First-principles data

formula  case  functional  remark  result
amorphous InGaZnO4  O atom (bonded to 1 In, 1 Ga and 2 Zn; 2.72 Å from the defect) at an O vacancy (charge 0; the missing O was bonded to 1 In and 3 Zn; nearest metals In at 1.6 Å, Zn at 1.8 Å, Zn at 2.2 Å, Zn at 2.6 Å and In at 3.2 Å)  r2SCAN meta-GGA  such values missed their lab check; a learned potential made the glass  quadrupole coupling C_Q of ¹⁷O 1.79 MHz; field-gradient asymmetry η 0.82
reaction Ru(C6H6)(chd)* → Ru(C6H6)* + chd* on Ru(0001) precovered with 1.3 chd per nm²  1.59 nm² cell, chd: 1,3-cyclohexadiene  rev-vdW-DF2  this method missed its lab check on clean surfaces' barriers; the search may have missed a lower arrangement of the layer; only an estimate, as no saddle converged  activation barrier from the adsorbed reactant 3.47 eV; energy of the transition state relative to the gas-phase reactant 2.24 eV
freestanding (100)-oriented HfO2 thin film 6 cation layers thick, cut from the ferroelectric orthorhombic Pca2_1 phase  polar axis: c, biaxial strain: -1.5%, adsorbates: none  r²SCAN+rVV10  this method missed its lab check  change from the bulk in the spacing between cation layers 1 and 2 (counted from the surface, mean of both faces) 1.6 %; change from the bulk in the spacing between cation layers 2 and 3 (counted from the surface, mean of both faces) 0.8 %; change from the bulk in the spacing between cation layers 3 and 4 (counted from the surface, mean of both faces) 0.6 %
(101) face of alpha-cristobalite SiO2 carrying 4.9 hydroxyls per square nanometre as single silanols  F atom (in ClF2; bonded to Cl; F-Cl 1.64 Å) of reacted ClF3 (split into ClF2HO (with OH from the slab, with no bond to the surface) and F (on Si)), coverage 0.61 × 10¹⁴ cm⁻²  r²SCAN ΔSCF on r²SCAN+rVV10 geometries  its lab check passed, but had no case like this; other products may be lower; less sure, as electrons probably drifted into a level that the hole pulls down  core-level F 1s binding energy (from the vacuum level of the adsorbate-free surface, calibrated to one measured line) 692.40 eV
amorphous Al2O3 film surface with an areal OH density of 7.2/nm²  reaction MoCl5 → MoCl4* + Cl* at a full inhibitor layer of acetic acid (bound by AcOH + OH* → C2H3O2* + H2O; 5.4 per nm²), less one molecule per cell,, at a gas pressure of 10 Pa, in a 1.11 nm² simulation cell  transition-state theory on r²SCAN+rVV10  not checked against measurements; a structure isn't fully relaxed; from a constrained structure, not a true saddle; one patch of a glass that a learned potential made; the reference layer relaxed to a lower form; the slab has a lower form; with estimated vibrations  log10 of the prefactor of the reaction from the adsorbed state in s⁻¹ (400 °C) 13.2; log10 of the rate constant of the reaction from the adsorbed state in s⁻¹ (400 °C) -7.5
beta-Si3N4  Au at the Si position, charge state -1  r2SCAN meta-GGA  such values missed their lab check; the ground state's spin is unsure  initial-state N 1s binding-energy shift from the perfect crystal (one atom 3.4 Å from the defect's centre) -0.59 eV; initial-state Si 2p binding-energy shift from the perfect crystal (one atom 3.4 Å from the defect's centre) -0.67 eV
elementary step Mo(CO)2(NO)* + * → Mo(CO)(NO)* + CO* on Mo(110)  -  r²SCAN+rVV10//rev-vdW-DF2  the same calculation in rev-vdW-DF2 missed its lab check; the barrier may be far too high, as the path may not begin at the reactant's lowest pose  activation barrier from the adsorbed reactant 0.53 eV
diamond cubic Si  Zn at a substitutional site paired with Zn at a substitutional site, charge +1, spin 1/2, about C2h symmetry, nucleus: Si with 4 Si at 2.35 to 2.36 Å, 5.9 Å from the atom with the most spin, mean of 4 alike  PBEsol on HSE06 geometries  probably depends on the cell's size; sensitive to the k-mesh; rough, as it's sensitive to the k-mesh; the isotropic part lacks core polarization  isotropic ²⁹Si hyperfine coupling a -1.15 MHz; axial ²⁹Si hyperfine coupling b (A∥ = a + 2b) -1.10 MHz